Simulation summary

PBEsol predicts that a (110) film of LaCu2 (about 13 Å thick, with Ag for the outermost Cu) has a calculated E_gap of 0.00 eV.